Computed values

We ran r²SCAN on rutile SnO$_2$ (P4$_2$/mnm) (-2% (110) biaxial strain) and found that its lattice strain perpendicular to the (110) planes is 0.796 %.

We ran PBE on HgZnTe$_2$ (P$\bar{4}$m2) (-1.5% (110) biaxial strain) and found that its lattice strain perpendicular to the (110) planes is 1.852 %.

When HfZr2NbO8 (P-4m2) (-3% biaxial strain in the (110) plane) is calculated with PBEsol, the lattice strain perpendicular to the (110) planes is 1.475 %.

When β-SrSi$_2$ (-1.5% (110) biaxial strain) is calculated with PBE, the lattice strain perpendicular to the (110) planes is 0.832 %.

When In$_2$AlAs$_3$ (I$\bar{4}$m2) (-2.4% (110) biaxial strain) is calculated with PBE, the lattice strain perpendicular to the (110) planes is 2.385 %.

We ran PBE on Nd2SbO2 (I4/mmm) (-1% biaxial strain in the (110) plane) and found that its lattice strain perpendicular to the (110) planes is 0.458 %.

We ran PBEsol on MnFeNi6 (P4/mmm) (+3.6% biaxial strain in the (110) plane) and found that its lattice strain perpendicular to the (110) planes is -1.953 %.

When HfZrAs$_3$Se (P4mm) (+2% (110) biaxial strain) is calculated with LDA, the lattice strain perpendicular to the (110) planes is -0.994 %.

We ran PBEsol on Ga$_2$AlP$_3$ (I$\bar{4}$m2) (+1% (110) biaxial strain) and found that its lattice strain perpendicular to the (110) planes is -0.948 %.

When Pt$_2$NiCu$_9$ (P4/mmm) (-2% (110) biaxial strain) is calculated with LDA, the lattice strain perpendicular to the (110) planes is 2.249 %.

When TaNbN (P4/nmm) (+1% (110) biaxial strain) is calculated with PBEsol, the lattice strain perpendicular to the (110) planes is -0.722 %.

When Al$_5$P$_3$As$_2$ (I$\bar{4}$m2) (-1.5% (110) biaxial strain) is calculated with r²SCAN, the lattice strain perpendicular to the (110) planes is 1.422 %.

When Hf$_2$Zr$_2$NbN$_5$ (I4/mmm) (+2% (110) biaxial strain) is calculated with PBE, the lattice strain perpendicular to the (110) planes is -0.726 %.

When ScAlN$_2$ (P4/mmm) (-0.8% (110) biaxial strain) is calculated with PBEsol, the lattice strain perpendicular to the (110) planes is 0.499 %.

When tetragonal PbTiO$_3$ (P4mm) (-1% (110) biaxial strain) is calculated with PBE, the lattice strain perpendicular to the (110) planes is 0.429 %.

When VMoC$_2$ (P4/mmm) (+1.5% (110) biaxial strain) is calculated with PBE, the lattice strain perpendicular to the (110) planes is -0.663 %.